Computed values

Q: What does r2SCAN meta-GGA give for a substitutional Cr impurity at the Al site (Cr$_{\mathrm{Al}}$) in cubic AlP?
A: The nearest-neighbor Cr-P distance (charge state +1) is 2.33 Å, the magnitude of the Cr displacement from its lattice site for defect charge +1 is 0.05 Å, the nearest-neighbor Cr-P distance (charge state 0) is 2.37 Å, the magnitude of the Cr displacement from its lattice site for defect charge 0 is 0.07 Å, the nearest-neighbor Cr-P distance (charge state -1) is 2.39 Å and the magnitude of the Cr displacement from its lattice site for defect charge -1 is 0.01 Å.

Q: What does r2SCAN+rVV10 give for Cr at an interstitial site (Cr$_{\mathrm{i}}$) in ordered InAs$_{0.25}$P$_{0.75}$ (P-43m) (ordered alloy)?
A: The nearest-neighbor Cr-P distance (charge state +2) is 2.47 Å and the nearest-neighbor Cr-P distance (charge state +1) is 2.53 Å.

Q: What does r2SCAN meta-GGA give for Cr on Ga's site in zinc-blende GaP (F-43m)?
A: The nearest-neighbor Cr-P distance (charge state +1) is 2.33 Å, the magnitude of the Cr displacement from its lattice site for defect charge +1 is 0.08 Å, the nearest-neighbor Cr-P distance (charge state 0) is 2.35 Å, the magnitude of the Cr displacement from its lattice site for defect charge 0 is 0.06 Å, the nearest-neighbor Cr-P distance (charge state -1) is 2.36 Å and the magnitude of the Cr displacement from its lattice site for defect charge -1 is 0.01 Å.